1. monoclinic Hf2MoSnTe6S2 (space group #10): DFT-LDA density of states within about 0.4 eV of the Fermi energy 0.535 states/eV per atom, spin polarisation in the vicinity of the Fermi level 15.72 %, max. atomic spin moment m_s 1.070 μ_B
2. Ba2NiCu3Si2 (space group P3m1): r2SCAN meta-GGA B_0 68 GPa
3. cubic LiTiIrSn intermetallic (space group #216), keeping the LiHfIrSn lattice: HSE06 hybrid DFT calculated electronic band gap 1.70 eV
4. Hf4NbN4 (space group I4/m), at 5 GPa: r2SCAN-L density of states within about 0.2 eV of the Fermi energy 0.311 states/eV per atom
5. monoclinic vanadium tin germanide V3SnGe5 (space group #5): MACE-MPA-0 (machine-learned potential) volume 15.4 Å³ per atom
6. hexagonal scandium polonide (space group #194): rev-vdW-DF2 E_f -0.70 eV per atom
7. monoclinic neptunium disilicide (space group #15), +2.4% [010] uniaxial strain: DFT-LDA density of states within about 0.4 eV of the Fermi energy 1.960 states/eV per atom, max. atomic spin moment m_s 3.292 μ_B
8. monoclinic C4H6Se4 (space group #14), keeping the C4H6S4 lattice: rVV10 (remark: doubtful: the gap is so narrow that the bands may be crossed or inverted) calculated minimum direct band gap 0.361 eV